First-principles data

formula  symmetry  system  theory  remark  result
orthorhombic sodium tetraselenophosphate (Na3PSe4)  Pmn2_1  -  PBEsol  -  theoretical E_gap 1.84 eV
trigonal AlAsGa3Sb3  P3m1  -2% (0001) biaxial strain  PBEsol  -  DOS within ~0.2 eV of E_F 0.031 states/eV per atom; E(ε) − E(0) 9.341 meV per atom; mean in-plane stress (negative in compression) -2.718 GPa
Pd6Cd  R-3  -  HSE06  -  theoretical E_gap 0.00 eV
monoclinic La2SSe2  C2/m  -  PET-MAD-S 1.6 (machine-learned potential)  without LO-TO splitting  maximum zone-center phonon frequency (no LO-TO splitting) 230 cm^-1
trigonal S8Se2Sn4Ta  P3m1  -  rev-vdW-DF2  -  formation energy -0.56 eV per atom
tetragonal CoGe3La  I4mm  -2% (001) biaxial strain  r²SCAN  -  out-of-plane strain normal to (001) 1.374 %
rhombohedral Bi2CdS4  R-3m  -  MS1  -  hole conductivity effective mass (directional harmonic mean) 1.414 mₑ
r-boron nitride  R3m  under +3% shear between [1-100] and [11-20]  LDA  doubtful  hole conductivity effective mass (directional harmonic mean) 0.895 mₑ
orthorhombic cesium lead triiodide (CsPbI3)  Cmcm  -  PBEsol0  -  theoretical E_gap 3.75 eV
orthorhombic CoMoRh2  Cmcm  -  MACE-MPA-0 (machine-learned potential)  -  V/N 13.5 Å3/atom
monoclinic Cl4Ge2H2  P2_1/c  -  HSE06+D3  -  d_avg (Ge site to first-shell neighbours) 1.518 Å
tetragonal Au2MgSe4Si  I-42m  -  HSE06  -  formation energy -0.47 eV per atom